We ran DFT (PBE) on GaInAsBi (R3m) (remark: doubtful) and found that its shear modulus (Hill average) is 20.61 GPa, its Young's modulus (Hill average) is 53.16 GPa, its elastic constant C11 is 72.52 GPa, its elastic constant C12 is 29.89 GPa, its elastic constant C13 is 23.52 GPa and its elastic constant C33 is 80.02 GPa. We ran PET-OMat-S (machine-learned potential) on IrCuAl (P3m1) and found that its shear modulus (Hill average) is 63.74 GPa, its Young's modulus (Hill average) is 169.8 GPa, its elastic constant C11 is 267.8 GPa, its elastic constant C12 is 116.0 GPa, its elastic constant C13 is 112.3 GPa and its elastic constant C33 is 304.4 GPa. We ran MACE-MPA-0 (machine-learned potential) on CoFe2Ni (No. 10) and found that its shear modulus (Hill average) is 50.61 GPa, its Young's modulus (Hill average) is 137.2 GPa, its Poisson's ratio (Hill average) is 0.355, its longitudinal speed of sound in a polycrystal is 5.211 km/s, its transverse speed of sound in a polycrystal is 2.469 km/s and its elastic Debye temperature is 366.8 K. When Ge2SeSnTe2 (No. 164) is calculated with PET-OMat-S (machine-learned potential), the shear modulus (Hill average) is 26.42 GPa, the Young's modulus (Hill average) is 66.46 GPa, the elastic constant C11 is 78.01 GPa, the elastic constant C12 is 21.88 GPa, the elastic constant C13 is 36.12 GPa and the elastic constant C33 is 67.17 GPa. We ran MACE-MPA-0 (machine-learned potential) on Ge5N8Si (No. 82) and found that its shear modulus (Hill average) is 95.35 GPa, its Young's modulus (Hill average) is 244.6 GPa, its elastic constant C11 is 268.5 GPa, its elastic constant C12 is 149.8 GPa, its elastic constant C13 is 145.7 GPa and its elastic constant C33 is 267.2 GPa. We ran SevenNet-0 (machine-learned potential) on CdO4Zn3 (No. 215) and found that its shear modulus (Hill average) is 31.52 GPa, its Young's modulus (Hill average) is 87.01 GPa, its elastic constant C11 is 141.3 GPa, its elastic constant C12 is 111.1 GPa and its elastic constant C44 is 51.35 GPa. When Mn3Pt2Re3 (No. 187) is calculated with PET-OMat-S (machine-learned potential), the shear modulus (Hill average) is 118.9 GPa, the Young's modulus (Hill average) is 310.2 GPa, the elastic constant C11 is 397.9 GPa, the elastic constant C12 is 195.4 GPa, the elastic constant C13 is 177.4 GPa and the elastic constant C33 is 492.4 GPa. When Al4As3Sb (No. 215) is calculated with PW91, the shear modulus (Hill average) is 36.74 GPa, the Young's modulus (Hill average) is 92.14 GPa, the elastic constant C11 is 96.58 GPa, the elastic constant C12 is 45.41 GPa and the elastic constant C44 is 46.81 GPa. When CuOPdSe (No. 8) is calculated with PET-OMat-S (machine-learned potential), the shear modulus (Hill average) is 26.36 GPa, the Young's modulus (Hill average) is 72.88 GPa, the highest zone-centre vibration of the computed cell is 495.7 cm⁻¹, the Poisson's ratio (Hill average) is 0.382, the longitudinal speed of sound in a polycrystal is 4.335 km/s and the transverse speed of sound in a polycrystal is 1.892 km/s. We ran MACE-MPA-0 (machine-learned potential) on Fe3Mn2Ni5 (No. 10) and found that its shear modulus (Hill average) is 82.70 GPa, its Young's modulus (Hill average) is 210.2 GPa, its Poisson's ratio (Hill average) is 0.271, its longitudinal speed of sound in a polycrystal is 5.669 km/s, its transverse speed of sound in a polycrystal is 3.178 km/s and its elastic Debye temperature is 465.5 K. When Ni3Au (R-3m) is calculated with EAM (force field), the shear modulus (Hill average) is 40.61 GPa, the Young's modulus (Hill average) is 110.5 GPa, the elastic constant C11 is 194.6 GPa, the elastic constant C12 is 103.4 GPa, the elastic constant C13 is 92.11 GPa and the elastic constant C33 is 221.0 GPa. When Mg2O6SiTi (No. 8) is calculated with MACE-MPA-0+D3(BJ) (machine-learned potential), the shear modulus (Hill average) is 63.22 GPa, the Young's modulus (Hill average) is 168.2 GPa, the Poisson's ratio (Hill average) is 0.330, the longitudinal speed of sound in a polycrystal is 8.205 km/s, the transverse speed of sound in a polycrystal is 4.133 km/s and the elastic Debye temperature is 642.7 K. When Hf2AuCuSi4 (P-4m2) is calculated with PET-MAD-S 1.6 (machine-learned potential), the shear modulus (Hill average) is 75.44 GPa, the Young's modulus (Hill average) is 189.4 GPa, the elastic constant C11 is 222.2 GPa, the elastic constant C12 is 99.85 GPa, the elastic constant C13 is 89.77 GPa and the elastic constant C33 is 169.6 GPa. We ran PET-MAD-S 1.6 (machine-learned potential) on C5NbTa2W2 (No. 166) and found that its shear modulus (Hill average) is 142.8 GPa, its Young's modulus (Hill average) is 365.9 GPa, its elastic constant C11 is 460.8 GPa, its elastic constant C12 is 168.0 GPa, its elastic constant C13 is 210.4 GPa and its elastic constant C33 is 416.2 GPa. We ran MACE-MPA-0 (machine-learned potential) on AlRhRu (No. 156) and found that its shear modulus (Hill average) is 102.2 GPa, its Young's modulus (Hill average) is 267.3 GPa, its elastic constant C11 is 379.3 GPa, its elastic constant C12 is 142.6 GPa, its elastic constant C13 is 151.1 GPa and its elastic constant C33 is 446.2 GPa. When NaBr (P63/mmc) (started as wurtzite) is calculated with PET-MAD-S 1.6 (machine-learned potential), the shear modulus (Hill average) is 4.56 GPa, the Young's modulus (Hill average) is 12.55 GPa, the energy relative to the CsCl type structure is -91.83 meV/atom and the Poisson's ratio (Hill average) is 0.377. In the lab, NaBr (Fm-3m) shows a shear modulus of 11.6 GPa. In the lab, NaBr (cubic, Fm-3m) shows a Young's modulus of 28 GPa (293 K, polycrystalline average calculated from single-crystal elastic data). In the lab, NaBr (rock salt, Fm-3m) shows a Poisson's ratio of 0.264 (295 K, Hill average of single-crystal constants, ultrasonic pulse). When Ag2K2SeTe (No. 99) is calculated with PET-OMat-S (machine-learned potential), the shear modulus (Hill average) is 12.65 GPa, the Young's modulus (Hill average) is 32.31 GPa, the elastic constant C11 is 47.21 GPa, the elastic constant C12 is 8.86 GPa, the elastic constant C13 is 16.73 GPa and the elastic constant C33 is 38.08 GPa. We ran SevenNet-0 (machine-learned potential) on MoN2W (No. 164) and found that its shear modulus (Hill average) is 128.5 GPa, its Young's modulus (Hill average) is 347.9 GPa, its elastic constant C11 is 569.3 GPa, its elastic constant C12 is 363.9 GPa, its elastic constant C13 is 216.9 GPa and its elastic constant C33 is 838.4 GPa. When CuCrAsI (R3m) is calculated with PET-OMat-S (machine-learned potential), the shear modulus (Hill average) is 17.64 GPa, the Young's modulus (Hill average) is 47.45 GPa, the elastic constant C11 is 74.67 GPa, the elastic constant C12 is 33.72 GPa, the elastic constant C13 is 42.81 GPa and the elastic constant C33 is 70.65 GPa. We ran MACE-MPA-0 (machine-learned potential) on Ba2TiPbO6 (P4/mmm) and found that its shear modulus (Hill average) is 73.32 GPa, its Young's modulus (Hill average) is 185.6 GPa, its elastic constant C11 is 235.4 GPa, its elastic constant C12 is 81.03 GPa, its elastic constant C13 is 83.55 GPa and its elastic constant C33 is 221.7 GPa. When TaTe4 (tantalum tetratelluride) (No. 124) is calculated with optB88-vdW, the shear modulus (Hill average) is 23.03 GPa, the Young's modulus (Hill average) is 57.07 GPa, the elastic constant C11 is 73.18 GPa, the elastic constant C12 is 18.14 GPa, the elastic constant C13 is 13.35 GPa and the elastic constant C33 is 93.06 GPa. When NaTaO3 (sodium tantalate) (No. 161) is calculated with DFT (r2SCAN), the shear modulus (Hill average) is 80.64 GPa, the Young's modulus (Hill average) is 203.8 GPa, the elastic constant C11 is 273.1 GPa, the elastic constant C12 is 75.86 GPa, the elastic constant C13 is 88.90 GPa and the elastic constant C33 is 240.9 GPa. When sulvanite copper niobium sulfide (No. 215) is calculated with DFT (PBE), the shear modulus (Hill average) is 23.72 GPa, the Young's modulus (Hill average) is 59.55 GPa, the elastic constant C11 is 91.16 GPa, the elastic constant C12 is 15.22 GPa and the elastic constant C44 is 17.15 GPa. When Ga3PAsSb (P3m1) (on the lattice of In3PAsSb) is calculated with PET-MAD-S 1.6 (machine-learned potential), the shear modulus (Hill average) is 28.32 GPa, the Young's modulus (Hill average) is 61.20 GPa, the elastic constant C11 is 61.53 GPa, the elastic constant C12 is 7.65 GPa, the elastic constant C13 is 2.87 GPa and the elastic constant C33 is 69.10 GPa. We ran PET-OMAD-S+D3(BJ) (machine-learned potential) on CaHMgN (No. 109) and found that its shear modulus (Hill average) is 56.53 GPa, its Young's modulus (Hill average) is 133.7 GPa, its elastic constant C11 is 195.3 GPa, its elastic constant C12 is 43.58 GPa, its elastic constant C13 is 30.17 GPa and its elastic constant C33 is 85.39 GPa. We ran MACE-MPA-0 (machine-learned potential) on AlTaO4 (aluminum tantalate) (No. 141) and found that its shear modulus (Hill average) is 71.01 GPa, its Young's modulus (Hill average) is 193.6 GPa, its elastic constant C11 is 463.5 GPa, its elastic constant C12 is 115.9 GPa, its elastic constant C13 is 144.8 GPa and its elastic constant C33 is 390.2 GPa. We ran PET-MAD-S 1.6 (machine-learned potential) on TcO3 (technetium trioxide) (No. 221) and found that its shear modulus (Hill average) is 126.9 GPa, its Young's modulus (Hill average) is 320.8 GPa, its elastic constant C11 is 566.4 GPa, its elastic constant C12 is 56.76 GPa, its elastic constant C44 is 76.33 GPa and its Poisson's ratio (Hill average) is 0.264. We ran PET-OMat-S (machine-learned potential) on MoN2Ti (No. 156) and found that its shear modulus (Hill average) is 176.4 GPa, its Young's modulus (Hill average) is 441.3 GPa, its elastic constant C11 is 469.2 GPa, its elastic constant C12 is 150.3 GPa, its elastic constant C13 is 211.0 GPa and its elastic constant C33 is 622.6 GPa. When C4Ta3V (No. 11) is calculated with PET-OMAD-S (machine-learned potential), the shear modulus (Hill average) is 167.5 GPa and the Young's modulus (Hill average) is 422.1 GPa. When Ag2GeS4Zn (No. 121) is calculated with SevenNet-0 (machine-learned potential), the shear modulus (Hill average) is 15.87 GPa, the Young's modulus (Hill average) is 43.26 GPa, the elastic constant C11 is 63.66 GPa, the elastic constant C12 is 45.38 GPa, the elastic constant C13 is 46.21 GPa and the elastic constant C33 is 73.08 GPa. When BiSe3 (No. 123) is calculated with PET-OMAD-S (machine-learned potential), the shear modulus (Hill average) is 18.14 GPa, the Young's modulus (Hill average) is 50.07 GPa, the elastic constant C11 is 128.0 GPa, the elastic constant C12 is 35.87 GPa, the elastic constant C13 is 36.99 GPa and the elastic constant C33 is 151.9 GPa. We ran PET-OMat-S (machine-learned potential) on SnSi5C6 (P3m1) and found that its shear modulus (Hill average) is 155.2 GPa, its Young's modulus (Hill average) is 363.0 GPa, its elastic constant C11 is 396.4 GPa, its elastic constant C12 is 86.10 GPa, its elastic constant C13 is 51.27 GPa and its elastic constant C33 is 479.1 GPa.